Computed values

Fe2 Pd1 Pt1 (Pmmm) by vdW-DF (remark: doubtful: it includes the strain energy of another functional's geometry) => formation energy -0.10 eV per atom
Al5 As3 Ga1 Sb3 (Pm) by SevenNet-l3i5 (machine-learned potential) => formation energy -0.29 eV per atom
SnGeSe2 (P21/m) by PET-OMAD-S (machine-learned potential) (remark: doubtful: it includes the strain energy of another functional's geometry) => formation energy -0.32 eV per atom
Ag1 I4 In1 (P2/m) by PET-OMAD-S+D3(BJ) (machine-learned potential) => formation energy -0.70 eV per atom